Calculated properties

We ran r2SCAN+D3(BJ) on C26H8Cl2F14N2O4 (space group P-1) and found that its E_form is -0.76 eV per atom. We ran HSE06 on La3Hg2Sn4 (space group C2/m) and found that its E_form is -0.73 eV per atom. When Ta2MnPd9 (space group I4/mmm) (+1.2% strain applied along the [100] axis) is calculated with MACE-MPA-0 (machine-learned potential) (remark: not the ground state), the V/N is 15.6 Å³ per atom. We ran HSE06 on Fr3KBr4 (space group Cmmm) (-3% uniaxial strain along [010]) and found that its me* is 0.35 m₀. We ran EAM (force field) on CoPd3Pt3 (space group R3m) and found that its lowest zone-centre optic mode frequency (negative when imaginary) is 35.38 cm-1. When Ti2Pt3 (space group Immm) is calculated with PBEsol+DMFT, the largest long-lived d-shell local moment in the paramagnetic state is 0.193 μB, the max. d-shell μ_inst is 1.591 μB and the quasiparticle mass renormalization is 1.167. We ran HSEsol on Mg4ZnHgAs4 (space group P3m1) and found that its calculated energy gap is 0.57 eV. We ran B3PW91 on MgAs2 (space group Cmce) and found that its calculated energy gap is 0.82 eV. When Pb2ZrSnO6 (space group P4/mmm) is calculated with MACE-MPA-0 (machine-learned potential), the E_form is -2.02 eV per atom. We ran r2SCAN on Tl3GaAlSb5 (space group Imm2) (-1.6% equibiaxial strain in (010)) and found that its largest Ga–ligand distance in the first coordination shell is 2.703 Å and its out-of-plane strain ε⊥ for the (010) orientation is 1.194 %. When SnZrVTe6 (space group Cm) is calculated with PBEsol+DMFT, the largest long-lived d-shell local moment in the paramagnetic state is 1.509 μB, the max. d-shell μ_inst is 2.307 μB and the quasiparticle mass renormalization is 1.849. When HfMnRhNi (space group F-43m) is calculated with PBEsol, the net spin moment is 1.04 Bohr magnetons per atom.